DFT results

According to DFT-PBE, LiAgNb2O6 (space group R3) (+2.4% biaxial strain in the (0001) plane) (remark: doubtful) has a reciprocal of the direction-averaged inverse hole effective mass of 2.629 mₑ.